crystal	symmetry	method	distance to the next valence band [eV]
TlPb₂Cl₅	P2₁/c, monoclinic	r2SCAN+rVV10	0.00
CaPbIn2O6	R3	r²SCAN	0.00
K2HgF4	Fdd2	r²SCAN	0.00
Ba2SnTe2S2	P21/m	r2SCAN+rVV10	0.45
Li₈TiO₆	P6₃cm, hexagonal	r²SCAN	0.00
Ba3P3N7	P2/c	r²SCAN	0.00
CsSnBi	P6₃mc, hexagonal	r2SCAN+rVV10	0.62
TiNiSi	F4̄3m, cubic	r²SCAN	0.00
Cu₂CdSiTe₂S₂	Fmm2, orthorhombic	r²SCAN	0.13
Na₃NbF₈	C2/c, monoclinic	r²SCAN	0.00
Hg₃S₂F₂	I2₁3, cubic	r²SCAN	0.03
Pt₂Sc₂O₇	Fd3̄m, cubic	r²SCAN	0.00
SrCuSF	P4/nmm, tetragonal	r²SCAN	0.00
Na₂Y₃(TeO₃)₄Cl₃	C2/c, monoclinic	r²SCAN	0.00
RbAgRe2O8	C2/m	r²SCAN	0.37
Ca4PbSn	P4/mmm	r²SCAN	0.00
C₇H₇N₅O₃	P1̄, triclinic	r2SCAN+rVV10	0.24
AcCdPO	P4/nmm, tetragonal	r²SCAN	0.00
CdRhF₅	C2/c, monoclinic	r²SCAN	0.07
SrIBr₂	C2/m, monoclinic	r2SCAN+rVV10	0.31
BAsO₃	P1̄, triclinic	r2SCAN+rVV10	0.40
C₉H₈N₂O₇S	P1̄, triclinic	r2SCAN+rVV10	0.10
K2Tl2SnBr6	C2/m	r2SCAN+rVV10	0.72
Ba₃AsN	C2/m, monoclinic	r2SCAN+rVV10	0.22